DFT results

carbon (Fd3̄m, no. 227), Ru at a substitutional site, charge +1, spin 1/2, about D2d symmetry, nucleus: Ru with 12 C at 1.82 to 2.58 Å, part of the defect and with the most spin by r2SCAN on HSE06 geometries (remark: not a gapped ground state in this method) -> net spin on the atom (in its Voronoi cell) 0.436 electrons
monoclinic hafnium oxide, pair made of the N interstitial and a Ti dopant on a Hf site, net spin 0 μB at charge +1 and 1 μB at charge 0, in a metastable form at charge 0 by HSE (remark: one charge is never the lowest (negative U); such barriers missed their lab check, and real ones can be far lower) -> classical capture barrier from the configuration-coordinate curves (electron capture at charge +1) 0.38 eV, Marcus capture barrier (electron capture at charge +1) 0.37 eV
interstitial B at the coincidence interface of tetragonal MoSi2(110) with TiN(001), one solute atom per 1.06 nm², matched at 6:12 surface cells, rotated by 1.7°, TiN strained by 2.7% and -3.8% by RPBE (remark: the same calculation in r2SCAN missed its lab check; an idealized interface, with no sites tried inside the TiN) -> Rice-Wang change in the work of separation per solute atom (negative if embrittling) (solute on the TiN fracture surface) 2.30 eV
MoCp2Cl2 adsorbed on Mo(110) precovered with 6.8 Cl per nm², 1.75 nm² cell by optB88-vdW//rev-vdW-DF2 (remark: the same calculation in rev-vdW-DF2 missed its lab check on clean surfaces; an adsorbed state may be short-lived; it may split as it lands; it binds differently on the clean surface) -> change in adsorption energy from the clean surface (positive if weaker) 1.45 eV